[r2SCAN] CuSbF6 (R-3): volume per atom = 14.9 Å3/atom